Simulation summary

r2SCAN meta-GGA gives Ca2Pt2P (C2/c, No. 15) a plasma frequency of 2.61 eV, a rms Fermi velocity of 3.46 ×10⁵ m/s, a resistivity times mean free path of 28.2 ×10⁻¹⁶ Ω m², a lowest plasma frequency of 1.43 eV, a highest plasma frequency of 3.84 eV and a resistivity times mean free path along best axis of 14.3 ×10⁻¹⁶ Ω m².
r2SCAN meta-GGA gives Ba2PdGe (Amm2, No. 38) a plasma frequency of 2.09 eV, a rms Fermi velocity of 3.76 ×10⁵ m/s, a resistivity times mean free path of 46.8 ×10⁻¹⁶ Ω m², a lowest plasma frequency of 1.13 eV, a highest plasma frequency of 2.97 eV and a resistivity times mean free path along best axis of 27.3 ×10⁻¹⁶ Ω m².
r2SCAN meta-GGA gives WFe2Pt3 (P4/mmm, No. 123) a plasma frequency of 4.81 eV, a rms Fermi velocity of 5.21 ×10⁵ m/s, a resistivity times mean free path of 11.9 ×10⁻¹⁶ Ω m², a lowest plasma frequency of 2.18 eV, a highest plasma frequency of 5.69 eV and a resistivity times mean free path along best axis of 8.55 ×10⁻¹⁶ Ω m².
r2SCAN meta-GGA gives ScHf3 (P6_3/mmc, No. 194) a plasma frequency of 3.16 eV, a rms Fermi velocity of 3.69 ×10⁵ m/s, a resistivity times mean free path of 19.3 ×10⁻¹⁶ Ω m², a lowest plasma frequency of 3.08 eV, a highest plasma frequency of 3.31 eV and a resistivity times mean free path along best axis of 16.5 ×10⁻¹⁶ Ω m².